When substitutional Pd on the Ir site in IrO2 (P4_2/mnm) (site fraction 1/8) is calculated with hybrid DFT (HSE06), the D(E) averaged from about 0.4 eV below to about 0.4 eV above EF is 0.343 states/eV per atom. We ran AM05 on C15 ZrCo2 (Fd-3m) and found that its D(E) averaged from about 0.4 eV below to about 0.4 eV above EF is 1.279 states/eV per atom. We ran MS-PBEl on an Y substitutional in Pt (I4/mmm) (site fraction 1/36) and found that its D(E) averaged from about 0.4 eV below to about 0.4 eV above EF is 1.374 states/eV per atom. When a neutral O interstitial in MoPt2 (Cmcm) (36-atom cell) is calculated with v2-sregTM, the D(E) averaged from about 0.4 eV below to about 0.4 eV above EF is 0.596 states/eV per atom. We ran HSE03 on Si substituting for Sb (site 1 of 2) in MnCoSb (Fm-3m) (1 in 8) and found that its D(E) averaged from about 0.4 eV below to about 0.4 eV above EF is 0.357 states/eV per atom, its electron spin polarization in an energy window around EF is 5.18 %, its total magnetization of the cell is 39.01 μB and its maximum atom-resolved spin moment is 3.916 μB. We ran DFT (PBEsol) on Sb substituting for Sn (7-fold site) in Co3Sn7 (Im-3m) (1 in 28) and found that its D(E) averaged from about 0.4 eV below to about 0.4 eV above EF is 0.485 states/eV per atom. When In10N2AsP3Sb4 (Pm) is calculated with DFT (PBEsol), the D(E) averaged from about 0.4 eV below to about 0.4 eV above EF is 0.127 states/eV per atom. We ran DFT (r2SCAN) on substitutional Cu on the Mg site (14-fold site) in Mg2Au4AgZn (P4/mmm) (site fraction 1/8) and found that its D(E) averaged from about 0.4 eV below to about 0.4 eV above EF is 0.270 states/eV per atom. We ran rMS-RPBEl on a neutral Ta vacancy in SrTa3O6 (R3m) (50-atom cell) and found that its D(E) averaged from about 0.4 eV below to about 0.4 eV above EF is 0.352 states/eV per atom. When the neutral Pd vacancy (site 2 of 5) in CrPd14Te (P4/mmm) (supercell of 32 atoms) is calculated with DFT (r2SCAN), the D(E) averaged from about 0.4 eV below to about 0.4 eV above EF is 1.169 states/eV per atom, the electron spin polarization in an energy window around EF is 22.87 % and the maximum atom-resolved spin moment is 3.560 μB. We ran r2SCAN+SOC on CsCl-type RuAl and found that its D(E) averaged from about 0.4 eV below to about 0.4 eV above EF is 0.721 states/eV per atom. We ran HSE12 on the neutral Sc vacancy in ScAuIn (P-62m) (supercell of 27 atoms) and found that its D(E) averaged from about 0.4 eV below to about 0.4 eV above EF is 0.307 states/eV per atom. When substitutional Ge on the Se site in 2H-NbSe2 (site fraction 1/16) is calculated with MS0 (remark: doubtful: the cells may differ in a second way, such as a distortion that only some of them made, so their differences needn't come from the stated change), the D(E) averaged from about 0.4 eV below to about 0.4 eV above EF is 0.574 states/eV per atom. When the neutral Ag vacancy in Sc4RuAg (P4/mmm) (supercell of 24 atoms) is calculated with hybrid DFT (HSE06), the D(E) averaged from about 0.4 eV below to about 0.4 eV above EF is 0.610 states/eV per atom. We ran hybrid DFT (HSE06) on BaMg5Au2 (Immm) and found that its D(E) averaged from about 0.4 eV below to about 0.4 eV above EF is 0.462 states/eV per atom. We ran r2SCAN+SOC on Pt5InBi (P4/mmm) and found that its D(E) averaged from about 0.4 eV below to about 0.4 eV above EF is 0.372 states/eV per atom. When a neutral W vacancy in WCr4Al (F-43m) (24-atom cell) is calculated with AM05, the D(E) averaged from about 0.4 eV below to about 0.4 eV above EF is 0.826 states/eV per atom. We ran r2SCAN+SOC on substitutional Fe on the Ni site (next to 3 Al, 1 Cu, 4 Hf and 3 Ni) in Hf2Ni3CuAl2 (P3m1) (dopant: Fe, 8.33%) and found that its D(E) averaged from about 0.4 eV below to about 0.4 eV above EF is 0.514 states/eV per atom. When a neutral Cu-on-Ni antisite (site 2 of 2) in PtNi2CuAl4 (Pmmm) (32-atom cell) is calculated with DFT (r2SCAN), the D(E) averaged from about 0.4 eV below to about 0.4 eV above EF is 0.289 states/eV per atom. When neutral antisite Pd on the vanadium sublattice in VPd5Au2 (I4/mmm) (supercell of 32 atoms) is calculated with hybrid DFT (HSE06) (remark: doubtful: a missing or small moment may come from starting with too little spin, or none), the D(E) averaged from about 0.4 eV below to about 0.4 eV above EF is 0.453 states/eV per atom. When a neutral N interstitial defect in ZrAsS (C2/m) (supercell of 30 atoms) is calculated with hybrid DFT (HSE06), the D(E) averaged from about 0.4 eV below to about 0.4 eV above EF is 0.091 states/eV per atom. When the neutral Ti vacancy in TiRh7 (Fm-3m) (supercell of 32 atoms) is calculated with DFT (r2SCAN), the D(E) averaged from about 0.4 eV below to about 0.4 eV above EF is 1.000 states/eV per atom. We ran DFT-LDA on HfTaNb (P3m1) and found that its D(E) averaged from about 0.4 eV below to about 0.4 eV above EF is 1.310 states/eV per atom. We ran DFT (PBEsol) on Ag substituting for Ru (14-fold site) in NbRu2RhAl2 (P4mm) (1 in 8) and found that its D(E) averaged from about 0.4 eV below to about 0.4 eV above EF is 0.578 states/eV per atom.